Calculated properties

r²SCAN gives CaCoIrGe2 [I-4m2] a Fermi-level density of states of 0.30 per eV per atom.
r²SCAN gives Y2Zr5Ir3 [Cmc2_1] a Fermi-level density of states of 0.96 per eV per atom.
r²SCAN predicts that SrYIn2 [P4/mmm] has a Fermi-level density of states of 0.55 per eV per atom.
r²SCAN gives Ni5ZnAl4 [P4/mmm] a Fermi-level density of states of 0.42 per eV per atom.
r²SCAN predicts that YCu6Ga6 [Immm] has a Fermi-level density of states of 0.22 per eV per atom.
r²SCAN predicts that MgCo4Ga11 [P2/m] has a Fermi-level density of states of 0.31 per eV per atom.
r²SCAN gives EuFe2Al8 [Pbam] a Fermi-level density of states of 0.38 per eV per atom.
r2SCAN+rVV10 predicts that La6SnP2Te3 [C2/m] has a Fermi-level density of states of 0.41 per eV per atom.